PET-OMat-S (machine-learned potential) predicts that Cu₅Pt₄ [I4/mmm, #139] has a formation energy per atom of -0.12 eV atom⁻¹.

PBEsol predicts that Cu₇Ni₂ [P3̄1m, #162] has a formation energy per atom of 0.00 eV atom⁻¹.

HSE06 predicts that P_In in indium germanate [Fd3̄m, #227] (1-in-8 replacement) has a computed widest band gap in the vicinity of the Fermi level of 2.455 eV and a computed electronic gap between occupied and empty levels of 2.455 eV. Experiment gives undoped In2Ge2O7 (C2/m) a band gap of 4.43 eV.

OFR2 predicts that cobalt antimony sulfide [P2₁/c, #14] (remark: doubtful: it includes the strain energy of another functional's geometry) has a formation energy per atom of -0.46 eV atom⁻¹.